Simulation summary

SnS2 (No. 166) by rev-vdW-DF2 -> hole mass (harmonic mean over directions) 0.922 m_e
Nb2Ti3C4 (No. 12) by MS-B86bl -> density of states within about 0.2 eV of the Fermi level 0.341 states/eV per atom